Computed values

lone rhenium adatom on suspended monolayer graphene with a subnanometre pore of one missing C6 ring, its 6 rim atoms replaced by oxygen, at the transition state for crossing the sheet / r2SCAN+rVV10 (remark: the spin state depends on the k-mesh) / Hirshfeld moment of Re 4.99 μB / net spin moment 5.27 μB